Computed values

| Formula | Theory | Result |
|---|---|---|
| 10^20.43 cm⁻³ Nb-doped WS2 from growth at 1100 °C and anion share 1 | VASP (PBEsol with hybrid band edges) | log10 of the holes per cm³ 20.43; supersaturation 0.00675 eV |
| 10^18.3 cm⁻³ Li-doped ZnTe from growth at 1000 °C and anion share 1 | VASP (PBEsol with hybrid band edges) | log10 of the holes per cm³ 18.19; log10 of the solubility per cm³ 21.08; supersaturation -0.649 eV |
| 10^18 cm⁻³ Na-doped SnS from growth at 400 °C and anion share 1 | HSE (33% exact exchange) defect energies in mass action | log10 of the holes per cm³ 18.72; log10 of the compensating charge per cm³ 12.22; log10 of the solubility per cm³ 19.45; supersaturation -0.300 eV |
| SnSe, doped with 10^19.95 cm⁻³ Na, grown at 700 °C with anion share 1 | HSE (33% exact exchange) defect energies in mass action | log10 of the holes per cm³ 20.07; supersaturation -0.0423 eV |
| 4H-SiC with aluminum doping of 10^20.3 cm⁻³ for a growth temperature of 2200 °C and an anion share of 0.9 | Our DFT code (r2SCAN) | log10 of the holes per cm³ 20.11; log10 of the compensating charge per cm³ 16.19; supersaturation -0.344 eV |
| 10^18.8 cm⁻³ Be-doped GaAs from growth at 800 °C and anion share 0.45 | Our DFT code (r2SCAN) | log10 of the holes per cm³ 18.80; log10 of the solubility per cm³ 20.52; supersaturation -0.817 eV |
| 10^19.95 cm⁻³ Zn-doped GaSb from growth at 700 °C and anion share 0.9 | HSE (33% exact exchange) defect energies in mass action | log10 of the holes per cm³ 19.95; log10 of the solubility per cm³ 20.64; supersaturation -0.372 eV |
| 10^20.6 cm⁻³ Nb-doped MoS2 from growth at 1025 °C and anion share 1 | VASP (PBEsol with hybrid band edges) | log10 of the holes per cm³ 20.60; log10 of the solubility per cm³ 20.47; supersaturation 0.170 eV |